Simulation summary

HgZnTe2 in I-42d by HSE12s -> calculated band gap Eg 1.08 eV
MnPd10 in C2/m by r²SCAN -> calculated band gap Eg 0.00 eV
MnSb2 in Pa-3, (111) surface, 3.7 Å film by HSE -> calculated band gap Eg 0.00 eV
Sc5HfN6 in C2/m, (010) surface, 4.7 Å film by HSE -> calculated band gap Eg 0.00 eV
InNiF6 in R-3, (10-10) surface, 7.3 Å film by HSE (remark: doubtful: the cells may be in different spin or electronic states, so their differences needn't come from the stated change) -> calculated band gap Eg 2.81 eV
PuOsB4 in Cmmm, orthorhombic by HSE12s (remark: not the ground state) -> calculated band gap Eg 0.00 eV
K2PtSb2(100) surface in Cmcm, orthorhombic, 13.8 Å film by HISS (remark: doubtful: the cells may differ in a second way, such as a distortion that only some of them made, so their differences needn't come from the stated change) -> calculated band gap Eg 1.32 eV
ThCr2Si2-type RbCo2Se2(100) surface in I4/mmm, tetragonal, 7.6 Å film by HSE -> calculated band gap Eg 0.00 eV
C14N2H6SeS in P1 by HSE06+D3(BJ) -> calculated band gap Eg 2.16 eV
Rh2In2Sn in P-3m1 by DFT-LDA -> calculated band gap Eg 0.00 eV
SbAsSe in C2/m, monoclinic by HSE06+D3(BJ) -> calculated band gap Eg 0.00 eV
In2S3 in R-3c, (10-10) surface, 7.6 Å film by sX-LDA -> calculated band gap Eg 2.09 eV; vs measured: bulk In2S3 (β, I41/amd): band gap = 2.0 eV (direct)